Task: estimate the ωB97X-D3(BJ) result for gaseous WO2F⁺ (singlet, cation of: fluorodioxotungsten).
Answer: W-O distance (center to ligand) 1.663 Å, W-F distance 1.813 Å, F-W-O angle 107 degrees and O-W-O angle 104 degrees

Q: What does r2SCAN meta-GGA give for one H sitting in an O vacancy of amorphous In-Ga oxide having In:Ga = 1:1 (total charge +1, r(H–In)₁ = 1.87 Å, r(H–In)₂ = 1.96 Å, r(H···O) = 2.57 Å to the nearest O) (remark: a learned potential made the glass; this method's wavenumbers just missed their lab check)?
A: The highest harmonic wavenumber of H is 1450 cm-1 and the Bader charge of H is -0.45 e.

Q: What does HSE06 on r2SCAN geometries give for an In atom (bonded to 6 O at 2.07 to 2.30 Å) in amorphous In-Ga-Zn oxide (In:Ga:Zn = 4:1:1) (defect-free, quenched sample 4) (remark: such values missed their lab check, which had only other elements; a learned potential made the glass)?
A: The quadrupole coupling C_Q of ¹¹⁵In is 169 MHz.

Task: estimate the HSE06 + transition-state theory with a kT/h prefactor result for a Si dangling bond (backed by three Si, a centre of the Pb family) near the interface of Si4O5N2 on Si(001) (0.9 Å into the Si from interface 1, total charge 0, reaction: Si-H + HF → Si-F + H2) (remark: one path at one site in one model; not checked against measurements).
Answer: log10 of the zero-point-corrected reverse rate per second (at 125 °C) -11.4 and log10 of the zero-point-corrected reverse rate per second (at 400 °C) -1.3

Q: What does scalar-relativistic r2SCAN give for a pair of neutral Ar and Tc atoms in vacuum (lowest-energy spin-unrestricted solution found)?
A: The net number of unpaired spins (0.6 Å apart) is 1, the net number of unpaired spins (0.7 Å apart) is 1, the net number of unpaired spins (0.8 Å apart) is 1, the net number of unpaired spins (0.9 Å apart) is 1, the net number of unpaired spins (1 Å apart) is 3 and the net number of unpaired spins (1.1 Å apart) is 3.

Q: What does r2SCAN+rVV10 give for benzene adsorbed on dried amorphous SiO2, with strained, exposed Si and 1.4 free OH per nm² (molecular adsorption, coverage 0.69 nm⁻²) (remark: one small patch, and a learned potential made the glass; the surface is metastable, as it has a lower form)?
A: The shortest nonbonded distance from adsorbate C to surface H is 2.24 Å.

Task: estimate the transition-state theory with Eckart tunneling on ωB97M-V//ωB97X-D3(BJ) result for gas-phase ligand exchange between SiH$_{3}$N(CH$_{3}$)$_{2}$ and Al(CH$_{3}$)$_{2}$Cl to form SiH$_{2}$ClN(CH$_{3}$)$_{2}$ and AlH(CH$_{3}$)$_{2}$ (remark: not checked against measurements).
Answer: log10 of the reaction probability per collision (100 °C, high-pressure limit) -12.8, log10 of the reaction probability per collision (200 °C, high-pressure limit) -11.5, log10 of the reaction probability per collision (300 °C, high-pressure limit) -10.7 and log10 of the reaction probability per collision (400 °C, high-pressure limit) -10.0

Q: What does RPBE//r2SCAN+rVV10 give for the reaction 1/2 Br2(g) → Br(surface) on initially bare Si0.5Ge0.5(100), with buckled dimers (p(2×2)), after adsorbing 9.8 Br per nm² (lateral cell area of 1.23 nm²) (remark: r2SCAN+rVV10 missed its lab check on metals; a rebuilt layer, which a real surface needn't reach; one random arrangement of the alloy)?
A: The mean reaction energy (from zero up to this coverage) is -1.19 eV and the mean reaction energy (from 8.2 per nm² up to this coverage) is -0.39 eV.

Task: estimate the r2SCAN+rVV10 result for polar orthorhombic (Pca21) HfO$_{2}$ with Zr on 75% of the cation sites (stress-free, one Zr$_{24}$Hf$_{8}$O$_{64}$ SQS, monodomain, 1 = long axis, 3 = polarization direction with fluorite as the nonpolar reference) (remark: not checked against measurements).
Answer: piezoelectric constant d33 -2.5 pm/V, piezoelectric constant d31 -2.4 pm/V, piezoelectric constant d32 -2.7 pm/V, piezoelectric constant d15 -2.7 pm/V, piezoelectric constant d24 7.8 pm/V and piezoelectric constant d33,f of a clamped film (along c) -4.15 pm/V

Q: What does r2SCAN+rVV10 give for a surface Ir atom (bonded to H and 9 Ir, and to C of the adsorbate; 0.2 Å above the adsorbate-free surface's top heavy atom) beside reacted CH2 (split into CH (on Ir) and H (on Ir)) on adsorbate-free Ir(111) (adsorbed at an areal density of 0.98/nm²) (remark: other products may be lower)?
A: The bond length Ir-H is 1.58 Å, the shortest bond length Ir-Ir is 2.70 Å, the longest bond length Ir-Ir is 2.87 Å and the bond length Ir-C (to the adsorbate) is 2.03 Å.

Task: estimate the HSE06+rVV10 on r2SCAN+rVV10 geometries result for one Ti atom on substrate-free monolayer 1H-WSe$_{2}$ with a W-centred vacancy complex that includes all six Se neighbours, three from each face (remark: the same calculation in r2SCAN+rVV10 missed its lab check; may not be converged; includes a lasting relaxation of the sheet; the empty opening is metastable).
Answer: energy relative to the free atom (at the transition state for passing through) -6.33 eV and energy relative to an adatom on the pristine sheet (at the transition state for passing through) -4.97 eV

Task: estimate the HSE06 hybrid DFT result for carbon-site fluorine next to a silicon vacancy defect in 4H-carborundum (Si on h and C on k, m = 1 μB at charge -2, m = 0 μB at charge -3, q = -3 in a metastable configuration).
Answer: mass-weighted displacement ΔQ between the charge states (-2/-3) 0.92 amu^½ Å and largest displacement of an atom between the charge states (-2/-3) 0.09 Å

Task: estimate the transition-state theory on rev-vdW-DF2//r2SCAN+rVV10 result for HfCl4 adsorbed on clean tantalum (110) surface (surface cell area 1.23 nm², p = 10 Pa) (remark: this method missed its lab check on desorption).
Answer: log10 of the equilibrium fractional coverage by the intact molecule, ignoring reactions (250 °C) 0.0

Task: estimate the HSE06 hybrid DFT result for interstitial oxygen near the interface between amorphous HfO$_{2}$ and the underlying amorphous InGaZn$_{4}$O$_{7}$ (inside the amorphous HfO$_{2}$ film, 1.9 Å off interface 1, +2 state bonded to 2 hafnium and 1 oxygen, -2 state bonded to 4 hafnium) (remark: one site in one model).
Answer: net spin moment (charge state -1) 1 μB, length of the O atom's shortest bond, to Hf (charge state -1) 2.187 Å, intrinsic atomic orbital (IAO) charge of the O atom (charge state -1) -0.52 e and largest Hirshfeld spin of one atom, on O (charge state -1) 0.65 μB

Task: estimate the r2SCAN+rVV10//rev-vdW-DF2 result for the reaction 3 NiSi(s) + Si3H8(g) → 3 NiSi2(s) + 4 H2(g) (remark: not checked against measurements).
Answer: electronic reaction energy -1.04 eV, reaction free energy with each gas at 1 bar (200 °C) -2.51 eV, reaction free energy with each gas at 1 bar (300 °C) -2.78 eV and reaction free energy with each gas at 1 bar (400 °C) -3.06 eV

Task: estimate the LAK on r2SCAN geometries result for an In atom (neighbours O at 2.04, 2.05, 2.12 and 2.34 Å; nearest metal Ga at 3.15 Å; 2.19 Å from the defect) at an O vacancy (charge +1; the missing O was bonded to 2 In and 2 Ga; nearest metals Ga at 1.8 Å, Ga at 1.9 Å, In at 2.2 Å, In at 2.4 Å and Ga at 3.5 Å) in amorphous In-Ga-Zn-O (In:Ga:Zn = 3:2:1) (remark: not checked against measurements; a learned potential made the glass; the isotropic part lacks core polarization; this form is never the stable one in HSE06).
Answer: isotropic ¹¹⁵In hyperfine coupling -47.4 MHz, principal ¹¹⁵In hyperfine value (smallest in size) -41.8 MHz, principal ¹¹⁵In hyperfine value (middle in size) -50.0 MHz and principal ¹¹⁵In hyperfine value (largest in size) -50.4 MHz